Calculated properties

| compound | space group | system | functional | remark | result |
|---|---|---|---|---|---|
| zinc-blende GaP | F-43m | N on P's site next to a vacancy of Ga, charge -1, C3v symmetry, local vibrational mode: the highest of 2, 2-fold degenerate | HSE06 at r²SCAN's lattice | the cell may be too small | harmonic vibrational frequency (64-site supercell, single k-point) 661 cm-1 |
| H-terminated Ge(100)-(2×1) (one H per dimer atom) | - | C atom (in C6H14N; bonded to 3 H and C; one of 4 alike) of the adsorbed product of the step Ge-H* + SiH3(NiPr2) → Ge-NiPr2* + SiH4, θ = 0.78 nm⁻² | HSE06 ΔSCF on r²SCAN+rVV10 geometries | the product may have lower forms | C 1s binding energy (referenced to the vacuum level of the adsorbate-free surface, calibrated to one measured line) 289.05 eV |
| rutile GeO2 | P42/mnm | Ga on Ge's site next to Ga on Ge's site, charge 0, spin 1, about Cs symmetry, nucleus: O with 2 Ge at 1.86 to 1.87 Å and 1 Ga at 1.94 Å, 2.71 Å from the atom with the most spin, mean of 2 alike | r²SCAN on HSE06 geometries | - | CQ(¹⁷O) 6.82 MHz; N↑ − N↓ in the atom's Voronoi cell 0.040 electrons |
| surface reaction Ni(CH₃NC(CH₃)NCH₂)(ads) → Ni(ads) + CH₃NC(CH₃)NCH₂(ads) on Ni₂Al₃(101̄1) (Al termination) | - | - | harmonic transition-state theory on optB88-vdW//rev-vdW-DF2 | the same calculation in rev-vdW-DF2 missed its lab check on barriers; the saddle has no imaginary mode on a rigid slab; a lower minimum than the products' lies just after the saddle | log10 of the reverse rate constant in s⁻¹ at 300 °C, per site at unit coverages 4.7 |
| thermal ALD of Pt on Pt(111) from Pt(CH2CHCH2)2, then O2, then CH3OH | - | doses: 10 Pa for 2 s then 100 Pa for 10 s then 100 Pa for 10 s, with 5 s purges | a mean-field microkinetic model on rev-vdW-DF2 (worse than guessing on published processes) | this model missed its lab check; depends on steps whose barriers are unknown; the precursor already loosens a ligand as it lands; the model has no sink for the precursor's carbon, so any that stays limits growth; self-limited growth; growth that counts as self-limited may still rise with the dose | net Pt loading per cycle at T = 300 °C 8.0 atoms/nm² |
| 4H-carborundum | - | Ag dopant on a Si site, 4H polytype, charge +1, spin 1, on the hexagonal site of Si, about C1 symmetry, nucleus: Ag with 4 C at 2.12 to 2.15 Å, part of the defect, 2.14 Å from the atom with the most spin | PBEsol on HSE06 geometries | - | N↑ − N↓ in the atom's Voronoi cell 0.296 electrons |
| cleavage of the Si–O bond by H₃PO₄ in water for the Si(OH)₂F-OSi(OH)₃ cluster model of SiO₂ | - | 1 M etchant, 4 more waters treated explicitly, associative channel | ωB97M-V/C-PCM//B3LYP-D4 | this method missed its lab check | relative Gibbs energy of the pre-reactive complex (25 °C, separated reactants as zero) 20.7 kJ mol⁻¹; Gibbs energy of activation for TS1 measured from the separated reactants (Si-O formation and H transfer, 25 °C) 28.5 kJ mol⁻¹; free-energy difference at 25 °C (first intermediate, an adduct, minus separated reactants) 20.9 kJ mol⁻¹; free energy of the hydrogen-transfer transition state TS2 with respect to the isolated reactants at 25 °C 67.0 kJ mol⁻¹; relative free energy at 25 °C of the adduct formed as the second intermediate, with the sum of the isolated reactants set to zero 67.3 kJ mol⁻¹; ΔG(separated reactants → Si-O cleavage TS3) at 25 °C 67.4 kJ mol⁻¹ |
| alpha-quartz silicon(IV) oxide | - | N dopant on an O site complexed with a B dopant on a Si site, lowest-energy structure taken separately for each charge | HSE06 | the supercell may bias an open shell's anisotropy; not checked against measurements | dΔE_f/dε for (001) in-plane biaxial strain (positive in tension), q = +1, εF = 0 at the VBM 208 meV/%; lowest slope of formation energy vs. tensile strain among defect orientations, uniaxial stress along [100], charge +1, Fermi level at the valence band maximum 43 meV/%; upper limit over orientations of the formation energy vs. tensile strain slope, uniaxial stress along [100], charge +1, Fermi energy at the valence band edge 211 meV/% |